Computed values

Compound & Case & Method & Remark & Adsorption energy (negative if bound) [eV] \\
\hline
RuCp2 adsorbed on TiN(111), with a full layer of F in the places of the next N & coverage 1.08 per nm², intact & r2SCAN+rVV10 & not checked against measurements; an idealized termination & -0.47 \\